Computed values

CoAu₆Al (No. 123) was studied in EAM (force field) (remark: not the ground state), where its elastic constant C44 equals 46.21 GPa, its highest zone-centre vibration of the computed cell equals 220.2 cm⁻¹, its Poisson's ratio (Hill average) equals 0.400, its longitudinal speed of sound in a polycrystal equals 3.492 km/s, its transverse speed of sound in a polycrystal equals 1.425 km/s and its elastic Debye temperature equals 189.7 K.
Within SevenNet-0+D3(BJ) (machine-learned potential), NaAlSiO4 (I-4) (on the lattice of AgAlSiO4) is found to have an elastic constant C44 of 37.81 GPa, a Poisson's ratio (Hill average) of 0.245, a longitudinal speed of sound in a polycrystal of 6.316 km/s, a transverse speed of sound in a polycrystal of 3.672 km/s and an elastic Debye temperature of 507.7 K. Measurements on unstrained NaAlSiO4 (nepheline, P63) find a Poisson's ratio of 0.24 (natural mineral, Vishnevya Mts).
Mg6AgGa2 (P-62m) (on the lattice of Mg6CuGa2) was studied in SevenNet-l3i5 (machine-learned potential), where its elastic constant C44 equals 16.21 GPa, its Poisson's ratio (Hill average) equals 0.379, its longitudinal speed of sound in a polycrystal equals 4.405 km/s, its transverse speed of sound in a polycrystal equals 1.947 km/s and its elastic Debye temperature equals 243.0 K.
Within PET-OMat-S (machine-learned potential), La₂PtAuGa₄Al₈ (No. 139) is found to have an elastic constant C44 of 47.98 GPa, a Poisson's ratio (Hill average) of 0.311, a longitudinal speed of sound in a polycrystal of 4.663 km/s, a transverse speed of sound in a polycrystal of 2.440 km/s and an elastic Debye temperature of 301.6 K.
Within PET-OMat-S (machine-learned potential), Ti₂ZrC (No. 194) (using the Ti₂AlC cell parameters) is found to have an elastic constant C44 of 48.40 GPa, a Poisson's ratio (Hill average) of 0.362, a longitudinal speed of sound in a polycrystal of 6.534 km/s, a transverse speed of sound in a polycrystal of 3.041 km/s and an elastic Debye temperature of 423.1 K.
Within PET-OMat-S (machine-learned potential), HfPdHg₂ (No. 123) is found to have an elastic constant C44 of 35.96 GPa and a Poisson's ratio (Hill average) of 0.403.
Sc₄Ag₂ZnAl (No. 166) was studied in HSE (remark: doubtful: differences from other cells or methods may come from unequal k-meshes, smearings or other settings), where its elastic constant C44 equals 32.39 GPa.
CaV₂O₆ (calcium metavanadate) (No. 162) was studied in MACE-MPA-0 (machine-learned potential), where its elastic constant C44 equals 31.13 GPa, its Poisson's ratio (Hill average) equals 0.318, its longitudinal speed of sound in a polycrystal equals 6.732 km/s, its transverse speed of sound in a polycrystal equals 3.476 km/s and its elastic Debye temperature equals 499.8 K.
Sr2CuO2I (R-3m) was studied in SevenNet-l3i5 (machine-learned potential), where its elastic constant C44 equals 16.07 GPa, its Poisson's ratio (Hill average) equals 0.321, its longitudinal speed of sound in a polycrystal equals 4.002 km/s, its transverse speed of sound in a polycrystal equals 2.055 km/s and its elastic Debye temperature equals 235.6 K.
AgAuZnGeTe₄ (No. 82) was studied in PET-OMAD-S (machine-learned potential), where its elastic constant C44 equals 21.25 GPa, its Poisson's ratio (Hill average) equals 0.365, its longitudinal speed of sound in a polycrystal equals 3.243 km/s, its transverse speed of sound in a polycrystal equals 1.493 km/s and its elastic Debye temperature equals 161.6 K.
Within SevenNet-0 (machine-learned potential), Sm₂ZnSi (No. 123) is found to have an elastic constant C44 of 26.65 GPa, a Poisson's ratio (Hill average) of 0.375, a longitudinal speed of sound in a polycrystal of 3.439 km/s, a transverse speed of sound in a polycrystal of 1.539 km/s and an elastic Debye temperature of 180.9 K.
Zr₄GaPbC₂ (No. 187) was studied in SevenNet-l3i5 (machine-learned potential), where its elastic constant C44 equals 59.61 GPa, its Poisson's ratio (Hill average) equals 0.285, its longitudinal speed of sound in a polycrystal equals 5.073 km/s, its transverse speed of sound in a polycrystal equals 2.779 km/s and its elastic Debye temperature equals 352.2 K.
Within PET-OMat-S (machine-learned potential), Mn₄NiIn₅ (No. 123) is found to have an elastic constant C44 of 50.20 GPa, a Poisson's ratio (Hill average) of 0.271, a longitudinal speed of sound in a polycrystal of 3.750 km/s, a transverse speed of sound in a polycrystal of 2.103 km/s and an elastic Debye temperature of 270.4 K.
Within PET-MAD-S 1.6 (machine-learned potential), Nb2GaAl3 (R-3m) is found to have an elastic constant C44 of 90.81 GPa, a Poisson's ratio (Hill average) of 0.232, a longitudinal speed of sound in a polycrystal of 6.659 km/s, a transverse speed of sound in a polycrystal of 3.933 km/s and an elastic Debye temperature of 520.5 K.
ZrSi₅N₈ (No. 216) was studied in GGA-PBEsol, where its elastic constant C44 equals 181.6 GPa, its Poisson's ratio (Hill average) equals 0.283, its longitudinal speed of sound in a polycrystal equals 10.10 km/s, its transverse speed of sound in a polycrystal equals 5.555 km/s and its elastic Debye temperature equals 879.7 K.
Hf₂ReRh (No. 123) (using the Hf₂MnRh cell parameters) was studied in PET-OMat-S (machine-learned potential), where its elastic constant C44 equals 95.60 GPa, its Poisson's ratio (Hill average) equals 0.319, its longitudinal speed of sound in a polycrystal equals 4.823 km/s, its transverse speed of sound in a polycrystal equals 2.485 km/s and its elastic Debye temperature equals 325.7 K.
Within CHGNet 0.3.0 (machine-learned potential), PdB2SiO6 (R-3) is found to have an elastic constant C44 of 18.62 GPa, a Poisson's ratio (Hill average) of 0.385, a longitudinal speed of sound in a polycrystal of 6.932 km/s, a transverse speed of sound in a polycrystal of 3.003 km/s and an elastic Debye temperature of 483.8 K.
Within SevenNet-0 (machine-learned potential), Zr₂Sn (No. 194) is found to have an elastic constant C44 of 15.31 GPa, a Poisson's ratio (Hill average) of 0.415, a longitudinal speed of sound in a polycrystal of 4.207 km/s, a transverse speed of sound in a polycrystal of 1.600 km/s and an elastic Debye temperature of 191.4 K.
Within r2SCAN+rVV10, CTe2 (Pa-3) is found to have an elastic constant C44 of 3.72 GPa and a Poisson's ratio (Hill average) of 0.326.
Within PET-OMat-S (machine-learned potential), Hf₃Ti₃CoSb₂ (No. 189) (using the Hf₃Zr₃CoSb₂ cell parameters) is found to have an elastic constant C44 of 47.69 GPa, a Poisson's ratio (Hill average) of 0.272, a longitudinal speed of sound in a polycrystal of 4.003 km/s, a transverse speed of sound in a polycrystal of 2.240 km/s and an elastic Debye temperature of 268.8 K.
Within PET-OMAD-S+D3(BJ) (machine-learned potential), MgCd₃Zn₂Se₆ (No. 156) is found to have an elastic constant C44 of 12.72 GPa, a Poisson's ratio (Hill average) of 0.379, a longitudinal speed of sound in a polycrystal of 3.812 km/s, a transverse speed of sound in a polycrystal of 1.683 km/s and an elastic Debye temperature of 193.4 K.
Within PET-OMat-S (machine-learned potential), Fe₇Ir₃PdNi₃ (No. 99) is found to have an elastic constant C44 of 138.2 GPa, a Poisson's ratio (Hill average) of 0.260, a longitudinal speed of sound in a polycrystal of 5.252 km/s, a transverse speed of sound in a polycrystal of 2.993 km/s and an elastic Debye temperature of 429.3 K.
Within MACE-MPA-0+D3(BJ) (machine-learned potential), CsTlHg₂Sb₂ (No. 164) is found to have an elastic constant C44 of 15.00 GPa, a Poisson's ratio (Hill average) of 0.302, a longitudinal speed of sound in a polycrystal of 2.062 km/s, a transverse speed of sound in a polycrystal of 1.099 km/s and an elastic Debye temperature of 113.1 K.
Within MACE-MPA-0 (machine-learned potential), Lu₂WMo (No. 99) is found to have an elastic constant C44 of 48.24 GPa, a Poisson's ratio (Hill average) of 0.282, a longitudinal speed of sound in a polycrystal of 3.616 km/s, a transverse speed of sound in a polycrystal of 1.991 km/s and an elastic Debye temperature of 238.3 K.